Computed values

Formula	Space group	Case	Theory	Average outward displacement of the defect's nearest neighbors [Å]	Maximum host-atom displacement [Å]
Ge3Si3N8	R3	V(N)^0 (next to 2 Ge and 1 Si), 28-atom cell	DFT-PBEsol	-0.109	0.298
Ga4Na	I4/mmm	V(Na)^0, 25-atom cell	DFT-PBEsol	-0.019	0.065